First-principles data

At the PBEsol on rescaled r2SCAN geometries level, the bound vacancy–carbon pair in Re in P6_3/mmc (C next to 5 Re, including the vacancy's formation, C taken from CH4 with release of H2) (remark: not checked against measurements) shows a dissolution energy neglecting zero-point vibrations of 4.39 eV and an energy of solution corrected for zero-point vibrations using r2SCAN frequencies of 3.85 eV.

At the DFT (r2SCAN) level, the Mo_Si defect in RhSi in Pnma (remark: not checked against measurements) shows a Mo impurity formation energy, referenced to bulk Mo and bulk Si of 3.59 eV.